Computed values

Within r²SCAN, Mo substituting for Al at the Σ5 (310)[001] symmetric tilt grain boundary in L12 Al3Sc (one solute atom per 1.06 nm²) (remark: not checked against measurements) is found to have a ΔW_sep per solute atom (Rice-Wang), as-cleaved solute site, negative for embrittlement of 1.11 eV, a work of separation with solute minus that without, per area (solute not moved to another surface site after cleavage) of 0.17 J m-2 and a surface segregation energy from a substitutional site in bulk Al₃Sc, solute left at its as-cleaved site (negative if bound) of -0.46 eV.
An O atom (bonded to 1 In and 2 Ga at 1.87 to 2.27 Å) in amorphous In-Ga oxide (In:Ga = 3:1) (defect-free, quenched sample 5) was studied in r²SCAN (remark: such values missed their lab check; a learned potential made the glass), where its ¹⁷O quadrupole coupling C_Q (eQV_zz/h) equals -4.17 MHz and its quadrupolar asymmetry parameter ηQ equals 0.84.
Within r²SCAN on HSE06 geometries, an oxygen divacancy in argutite (GeO₂) (charge +1, spin 1/2, about C2h symmetry, nucleus: O with 3 Ge at 1.86 to 1.87 Å, 1.86 Å from the atom with the most spin, mean of 2 alike) is found to have a ¹⁷O nuclear quadrupole coupling e²Qq/h of 7.62 MHz and a local spin population from Voronoi analysis of 0.044 electrons.
a parallel-plate capacitor of wurtzite-type Al₀.₆₇Sc₀.₃₃N(0001) with both Mo(110) plates grounded (8 cation planes thick, ordered alloy with zigzag chains of the rarer cation, bcc Mo strained to fit the film, abrupt single-domain model, with Al in place of all the outermost cations at its top interface, at the bottom electrode) was studied in r²SCAN+rVV10 (remark: this method missed its lab check; includes any change in the interface's bonding), where its change in electron Schottky barrier height on polarization reversal (P away from minus toward the electrode) equals -0.52 eV and its effective screening length equals -0.021 Å.
The molybdenum impurity atom on the (110) facet of W (space group No. 229) (unreconstructed vicinal (5 4 1̄) surface, steps along [11̄1], terrace width 11.6 Å, one Mo per 8.2 Å of step length, Mo substituting for a surface-layer W atom in the middle of the terrace) was studied in r²SCAN+rVV10 on rescaled PBEsol geometries, where its μ(Mo) equals 0.0 Bohr magnetons.
Within ωB97M-V//ωB97X-D3(BJ), the gas-phase dissociative ionization e⁻ + Si(NMe2)2(NEtMe) → Si(NMe2)(NEtMe) + NMe2⁺ (rearranged) + 2 e⁻ (remark: not checked against measurements) is found to have a 0 K thermochemical threshold energy of 7.63 eV.
The band of the antisymmetric C-H stretch of CH3 bonded to three Ru (one mode per cell) at the reacting site after the step AlMe3 → AlMe2* + Me* on O/Ru(0001) at θ = 1/4 ML, hcp hollow sites, (2×2) (1.0 nm² per periodic cell) was studied in r²SCAN+rVV10 (remark: the product may have lower forms), where its mean bond distance of the stretching bonds equals 1.096 Å and its Cartesian IFC between the bonded atoms in the bond direction equals 29.4 eV/Å².
a near-interface V_O–F defect in the m-HfO₂(001)/a-SiO₂ stack (in the amorphous SiO₂, 0.6 Å away from interface 1) was studied in HSE06 (remark: one site in one model; not checked against measurements), where its Eb(F) at constant q = +1 (vs. free F atom, Eb > 0 means bound) equals 6.70 eV, its Eb(F) at constant q = 0 (vs. free F atom, Eb > 0 means bound) equals 4.71 eV, its binding energy (positive if bound) relative to a free F atom (Fermi level at the VBM of monoclinic HfO2) equals 1.83 eV and its binding energy (positive if bound) relative to a free F atom (Fermi level at mid-gap of monoclinic HfO2) equals 4.67 eV.